Q: What does DFT (r2SCAN) give for Pca2₁ ZrO$_{2}$ with 3.12% Mn on cation sites, compensated by vacancies on 1.56% of O sites (stress-free, one quasi-random Zr31MnO63 cell, uniform polarization reversal through the tetragonal structure) (remark: not checked against measurements)?
A: The energy barrier for polarization reversal is 32.0 meV per formula unit, the energy of the switched state referenced to the as-built state, dopants staying on the same sites is 8.8 meV per formula unit and the switched charge density along c divided by two (P$_{s}$) is 47.5 μC/cm2.

Task: estimate the PBEsol on HSE06 geometries result for the N–C complex ($\mathrm{N_{O}}$–$\mathrm{C_{O}}$) in α-Al$_{2}$O$_{3}$ (charge +1, spin 1, about C1 symmetry, nucleus: Al with 4 O at 1.75 to 2.18 Å, 1 N at 1.90 Å and 1 C at 2.02 Å, 2.02 Å from the atom with the most spin) (remark: the ground state is unsure; the isotropic part lacks core polarization).
Answer: a$_{iso}$(²⁷Al) -8.85 MHz and ²⁷Al anisotropic hyperfine constant b (A∥ = a + 2b) 3.93 MHz